Simulation summary

Al4Ga3Ba2Ge [P-4m2], biaxially strained by +4.5% in the (001) plane
functional: DFT (PBEsol)
calculated energy band gap: 0.00 eV